DFT results

HgI<sub>2</sub>O<sub>2</sub>Pb<sub>2</sub> (C2/m) was studied in r2SCAN+rVV10, where its mean atomic volume equals 25.7 Å³/atom.
Within a search for hops corrected in HSE06 (with a learned potential, which alone relaxed some or all structures), Ba<sub>2</sub>Hf<sub>7</sub>O<sub>16</sub> (R-3) is found to have an E<sub>m</sub>(V_O) for 3D percolation (HSE06) of 2.71 eV.
CeMnSi (P4/nmm) was studied in r²SCAN, where its largest site-resolved magnetic moment equals 3.60 μB, its magnetization equals 0.00 T and its spin polarization ratio at the Fermi energy (absolute value) equals 0.00 %.
Within r²SCAN, a (1 0 0)-oriented surface of In<sub>7</sub>La<sub>3</sub>Pt<sub>4</sub> (C2/m) is found to have an adsorption energy of intact H<sub>2</sub>O (r²SCAN) of -0.83 eV.
Within r2SCAN+U, BaCu<sub>3</sub>O<sub>12</sub>Sn<sub>4</sub> (Im-3) is found to have a calculated smallest direct band-gap energy E<sub>g</sub>,dir of 2.02 eV.
Within r²SCAN, Mn<sub>2</sub>SbTe (P-6m2) (remark: the magnetic order is undecided) is found to have a largest site-resolved magnetic moment of 4.21 μB, a magnetization of 0.00 T, a spin polarization ratio at the Fermi energy (absolute value) of 0.00 % and an E(lowest non-FM order) − E(FM) of -2 meV per magnetic atom.
La<sub>11</sub>LuO<sub>48</sub>Y<sub>12</sub> (Cm) was studied in HSE, where its calculated electronic band gap E<sub>g</sub> with SOC included equals 5.43 eV.
BF<sub>4</sub>Ga (I-42m) was studied in HSE, where its calculated energy band gap equals 6.05 eV.